Q: What does DFT-PBEsol give for the (11-20) facet of BaPtBi (P6₃/mmc) (slab thickness = 7.0 Å)?
A: The surface energy is 0.8 J/m^2.

Q: What does LDA+SOC give for the (0001) facet of IrZn₂Ge (P6₃/mmc) (slab thickness = 16.4 Å)?
A: The surface energy is 1.3 J/m^2.

Task: estimate the OFR2 result for the (010) facet of Ta₄Pd (Fmmm) (slab thickness = 9.0 Å) (remark: doubtful: it includes the strain energy of another functional's geometry).
Answer: surface energy 2.4 J/m^2

Task: estimate the DFT-PBEsol result for the (010) facet of RbCaBrI₂ (P2₁/m) (slab thickness = 4.6 Å).
Answer: surface energy 0.1 J/m^2

Task: estimate the r2SCAN+rVV10 result for the (110) facet of Zr₂CrZn (P4/mmm) (slab thickness = 6.9 Å) (remark: doubtful: the reference from which the result counts may be unsound).
Answer: surface energy 1.7 J/m^2

Task: estimate the DFT-HSE06 result for the (010) surface of Cu2CdGeSSe3 (Cm) (4.0 Å film).
Answer: surface energy 0.4 J/m^2

Task: estimate the DFT-PBEsol result for the (100) facet of LaRhGe (I4₁md) (slab thickness = 8.7 Å).
Answer: surface energy 1.2 J/m^2

Task: estimate the DFT-r2SCAN result for the (001) facet of Co₂Pd₃Ni₄ (C2/m) (slab thickness = 16.5 Å).
Answer: surface energy 2.0 J/m^2

Task: estimate the DFT-r2SCAN result for the (100) facet of Pd₃Au (I4/mmm) (slab thickness = 9.8 Å).
Answer: surface energy 1.6 J/m^2

Q: What does r2SCAN+SOC give for the (101) facet of V₅WRu₄ (P4/mmm) (slab thickness = 11.7 Å) (remark: doubtful: it includes the strain energy of another functional's geometry)?
A: The surface energy is 3.1 J/m^2.

Task: estimate the PET-MAD-S 1.6 (machine-learned potential) result for the (001) facet of TiBi₄ (C2/c) (slab thickness = 6.8 Å) (remark: doubtful: the cells may differ in a second way, such as a distortion that only some of them made, so their differences needn't come from the stated change).
Answer: surface energy 0.2 J/m^2

Q: What does WC give for the (001) facet of Sr₄RhPt (C2/c) (slab thickness = 5.6 Å) (remark: doubtful: it includes the strain energy of another functional's geometry)?
A: The surface energy is 0.6 J/m^2.

Q: What does DFT-PBEsol give for the (11-20) facet of SrNiCu₂ (R3m) (slab thickness = 10.3 Å)?
A: The surface energy is 1.2 J/m^2.

Q: What does DFT-PBEsol give for the (100) facet of LaNiGe (P4/nmm) (slab thickness = 6.3 Å)?
A: The surface energy is 1.2 J/m^2.

Task: estimate the MACE-MPA-0 (machine-learned potential) result for the (100) facet of Co₃Ni (Pmmn) (slab thickness = 4.0 Å).
Answer: surface energy 2.1 J/m^2

Task: estimate the HISS result for the (10-11) surface of corundum-type V2O3 (R-3c) (4.0 Å film) (remark: doubtful: it includes the strain energy of another functional's geometry).
Answer: surface energy 2.4 J/m^2

Task: estimate the HSEsol result for the (010) facet of BeZnS₂ (Pmc2₁) (slab thickness = 12.5 Å) (remark: doubtful: it includes the strain energy of another functional's geometry).
Answer: surface energy 0.6 J/m^2

Task: estimate the SevenNet-0 (machine-learned potential) result for the (111) facet of Ni₆In₂N (Fm-3m) (slab thickness = 17.3 Å).
Answer: surface energy 0.8 J/m^2

Task: estimate the DFT (LDA) result for the (10-10) facet of Y₃Pt₂AgIn₃ (P-62m) (slab thickness = 13.3 Å) (remark: doubtful: it includes the strain energy of another functional's geometry).
Answer: surface energy 1.6 J/m^2

Q: What does DFT (LDA) give for the (11-20) surface of Ca2BiSb (R3m) (7.3 Å film) (remark: doubtful: it includes the strain energy of another functional's geometry)?
A: The surface energy is 0.7 J/m^2.

Task: estimate the DFT-r2SCAN result for the (110) surface of LiNbIrAl (F-43m) (4.3 Å film).
Answer: surface energy 2.2 J/m^2

Experimentally, Cu0.2Au0.8 (alloy) has a mean surface energy of 1.14 J/m² (1123 K).
Q: What does rev-vdW-DF2 give for the (101) surface of Au4Cu (I4/mmm) (11.3 Å film) (remark: doubtful: it includes the strain energy of another functional's geometry)?
A: The surface energy is 1.3 J/m^2.

Q: What does r2SCAN+rVV10 give for the (11-20) facet of MgPbS₂ (R-3m) (slab thickness = 5.8 Å)?
A: The surface energy is 0.8 J/m^2.

Task: estimate the PBEsol+D3 result for the (110) surface of NaAlSe2 (I-42d) (11.7 Å film) (remark: doubtful: it includes the strain energy of another functional's geometry).
Answer: surface energy 0.6 J/m^2